SiTe (Cmc21, #36) was studied in r2SCAN+D4, where its bulk modulus K equals 26 GPa.
Within DFT-r2SCAN, Nd11Ni4In9 (Cmmm) is found to have a bulk modulus K of 62 GPa.
Pd2Cu13 (P-1, #2) was studied in DFT-r2SCAN, where its bulk modulus K equals 166 GPa.
MnPt5 (Cmmm, #65) was studied in DFT-r2SCAN, where its bulk modulus K equals 239 GPa.